DFT results

MoCl4 adsorbed on Si-terminated hexagonal MoSi2(10-11) / rev-vdW-DF2 (remark: the surface itself rearranges; some starts fell apart, so it may be short-lived) / nearest surface Si distance from adsorbate Mo 2.51 Å / shortest bond from adsorbate Mo to surface Mo 3.05 Å / nearest surface Si distance from adsorbate Cl 2.22 Å / nearest surface Mo distance from adsorbate Cl 2.53 Å / max. Mo-Cl bond length (adsorbate) 2.61 Å